{"compound": "a-InGaZnO4", "system": "Zn atom (bonded to 5 O at 1.94 to 2.24 Å), no defects, quench #6", "method": "LAK on r2SCAN geometries", "remark": "such values missed their lab check; a learned potential made the glass", "⁶⁷Zn C_Q [MHz]": -20.0}